Computed values

[r2SCAN+rVV10] free-standing (001) slab of monoclinic (P21/c) Hf₀.₅Zr₀.₅O₂ with 6 cation layers, Hf and Zr in alternate planes, 2×1 cell, bare, doped with 1 N for O and 1 F for O per 53 Å² cell, dopants in the middle layers (remark: not checked against measurements): average number of cations bonded to F = 3, mean distance from F to its bonded neighbours = 2.230 angstrom, average Bader effective charge of F = -0.80 e, average number of cations bonded to N = 4, mean distance from N to its bonded neighbours = 2.140 angstrom, average Bader effective charge of N = -1.68 e